{"formula": "wurtzite InN", "sg": "P63mc", "case": "-1.5% biaxial strain in the (10-10) plane", "xc": "DFT-HSE06", "calculated band gap [eV]": 0.72, "expt.": "unstrained InN (P63mc): band gap = 0.7 eV (300 K, direct)"}
{"formula": "ZrMoS4", "sg": "Pmmn", "xc": "r²SCAN+D3(BJ)", "density of states within about 0.4 eV of the Fermi level [states/eV per atom]": 0.538}
{"formula": "zircon-type ScVO₄", "sg": "I4₁/amd, tetragonal", "xc": "DFT-r2SCAN", "elastic constant C33 [GPa]": 316.5, "elastic constant C44 [GPa]": 32.88, "Poisson's ratio (Hill average)": 0.356, "longitudinal speed of sound in a polycrystal [km/s]": 7.886, "transverse speed of sound in a polycrystal [km/s]": 3.723, "elastic Debye temperature [K]": 547.8}
{"formula": "Zn8SeTe7", "sg": "P3m1", "xc": "DFT (LDA)", "remark": "doubtful: it includes the strain energy of another functional's geometry", "energy of formation [eV/atom]": -0.27}
{"formula": "La3Y3Hg3Mg2Al", "sg": "Imm2", "xc": "DFT-r2SCAN", "density of states within about 0.4 eV of the Fermi level [states/eV per atom]": 0.824}
{"formula": "Zn₂ZrO₄", "sg": "Pbam, orthorhombic", "xc": "DFT-PBEsol", "energy of formation [eV/atom]": -2.25}
{"formula": "Ca₂LaTaO₆", "sg": "R3̄, rhombohedral", "case": "+0.8% biaxial strain in the (0001) plane", "xc": "DFT-PBEsol", "energy relative to the unstrained cell [meV/atom]": 1.694, "mean in-plane stress, positive in tension [GPa]": 2.364}
{"formula": "MgGa₂SnO₆", "sg": "R3, rhombohedral", "xc": "MACE-MPA-0 (machine-learned potential)", "volume [Å³/atom]": 10.8}
{"formula": "TaNb₂Mo₃Al₂", "sg": "C2, monoclinic", "xc": "DFT-PBEsol", "density of states within about 0.2 eV of the Fermi level [states/eV per atom]": 0.921, "shear modulus (Hill average) [GPa]": 98.50, "Young's modulus (Hill average) [GPa]": 255.0, "Poisson's ratio (Hill average)": 0.294, "longitudinal speed of sound in a polycrystal [km/s]": 6.046, "transverse speed of sound in a polycrystal [km/s]": 3.265}
{"formula": "CsK₃H₄", "sg": "I4/mmm, tetragonal", "xc": "DFT (LDA)", "energy of formation [eV/atom]": -0.28}
{"formula": "HgCN2", "sg": "R-3m", "xc": "DFT (LDA)", "elastic Debye temperature [K]": 214.0}
{"formula": "Al7P4As3", "sg": "R3", "xc": "SevenNet-l3i5 (machine-learned potential)", "energy of formation [eV/atom]": -0.59}